Simulation summary

formula  symmetry  case  method  result
Hf4TiN5  R-3m  -  r²SCAN  formation energy per atom -1.9 eV per atom
Ga₂SiO₅  #58  -  r²SCAN  orientationally averaged coefficient of linear thermal expansion αL at room temperature from fully quasiharmonic r²SCAN calculations 8.0 ppm/°C; fraction of the positive contribution to thermal expansion canceled by modes with negative Grüneisen parameters at room temperature (r2SCAN) 1 %
BaBePO₄F  #9  -  diffusion Monte Carlo on cohesion (with LDA's fixed nodes, against r²SCAN)  ΔE_coh (DMC − DFT) -0.07 eV per atom
Pt9Cu3B5  P-62m  -  r²SCAN  rigidity modulus 44 GPa; E 124 GPa
L12 Mn3Sb  Pm-3m  (221) surface  r²SCAN  electron work function 3.9 eV
Mn2O(BO3)  P21/c  -  r²SCAN+U  rigidity modulus 55 GPa; E 145 GPa
ZnHf₃O  #63  -  derived from r²SCAN and from the RPA on formation and cohesion (on r²SCAN's orbitals)  RPA–DFT formation energy discrepancy 0.089 eV per atom
Co₃FeGe  #166  double counting: fixed, bands: pbesol, kelvin: 600  PBEsol+DMFT at 600 K with a fixed double counting, paramagnetic  DMFT gap in the paramagnetic phase 0.0 eV; maximum single-axis long-lived local moment of the paramagnetic phase from DMFT 2.59 μB; largest equal-time local moment along one axis in DMFT 2.79 μB
(321)-oriented Zn₉Ni₂Ba surface  #141  ISPIN = 1  r²SCAN  surface energy 1.1 J m-2
BiY₄Te₃  #139  -  r²SCAN+rVV10  formation energy per atom -1.5 eV per atom
Mo₄BaSb₂O₁₆  #15  -  r²SCAN+rVV10  formation energy per atom -2.1 eV per atom
In₂CdGeN₄  #121  -  r²SCAN+rVV10  V/N 14 A^3/atom